Computed values

DFT-PBEsol predicts that WV2C2Si in P63/mmc (on the lattice of WTi2C2Si) (remark: doubtful) has a phonon-limited resistivity at 300 K of 66.9 μΩ cm.
PET-OMat-S (machine-learned potential) gives Al2Tl2SSe3 in P3m1 (-1% biaxial strain in the (0001) plane) a lowest optical phonon at the zone centre (negative if imaginary) of 28.49 cm⁻¹.
DFT-r2SCAN predicts that Au3Pd in P63/mmc (on the lattice of Au3Cu) has a phonon-limited resistivity at 300 K of 2.6 μΩ cm.
DFT-r2SCAN gives Co2AlSi in P4/mmm a density of states within about 0.2 eV of the Fermi level of 0.246 states/eV per atom, a mean Fermi velocity of 6.806 10⁵ m/s, a spin polarisation near the Fermi level of 55.34 % and a largest spin moment on one atom of 0.734 μB.
DFT-PBEsol gives CsZnAs in P4/nmm (remark: without LO-TO splitting) a top optical phonon of 202 cm-1.
DFT-r2SCAN predicts that WPtCd in P4/nmm has a lowest optical phonon at the zone centre (negative if imaginary) of 25.19 cm⁻¹.
DFT-PBEsol gives HfTi2V6Mn3 in Immm (-2.4% biaxial strain in the (001) plane) (remark: without LO-TO splitting) a top optical phonon of 317 cm-1.
DFT-r2SCAN gives La2Br4ICl in Amm2 (at 2 GPa) a static permittivity of 9.4.
HSE06+D3(BJ) gives Ba2CuZn in R3m a computed band gap of 0.00 eV.
DFT-PBEsol gives Pd5InGe in P4/mmm a volume of 15.8 Å³/atom.
r2SCAN+D3(BJ) gives Ba3SrTe2Br4 in Pm a density of 4.377 g/cm³, a mean distance to the nearest neighbour of 3.197 Å, a lattice constant a of 8.447 Å, a lattice constant b of 4.868 Å, a lattice constant c of 10.31 Å and a β of the conventional cell of 106.0 °.
DFT-r2SCAN predicts that ZnPbAs2 in R3m has an energy of formation of -0.10 eV/atom.